{"formula": "reduced-density amorphous InGaZnO₄ (ρ = 4.75 g cm⁻³)", "case": "O atom (bonded to 1 In and 2 Ga; 2.24 Å from the defect) at an O vacancy holding one H (charge -1; as H on metal; the missing O was bonded to 1 In and 2 Ga; nearest metals Ga at 1.6 Å, Ga at 1.8 Å, In at 2.3 Å, Zn at 3.2 Å and Zn at 3.2 Å)", "xc": "HSE06 on r2SCAN geometries", "remark": "such values missed their lab check; a learned potential made the glass; metals trap two of the electrons, and in HSE06 such forms are almost never as stable as charge +1", "¹⁷O NMR quadrupolar coupling parameter C_Q [MHz]": 5.15}